rev-vdW-DF2 gives the dissociation step *CH$_3$NC(CH$_3$)(O)NCH$_3$ → *CH$_3$NC(CH$_3$)O + *CH$_3$N on the (0001) facet of Ru (remark: this method missed its lab check) an activation barrier relative to the adsorbed reactant of 0.29 eV.
r2SCAN+rVV10//rev-vdW-DF2 predicts that the dissociation step *SiH$_2$OH → *SiH$_2$ + *OH on the (321) facet of Mo (remark: the same calculation in rev-vdW-DF2 missed its lab check) has an activation barrier relative to the adsorbed reactant of 0.49 eV.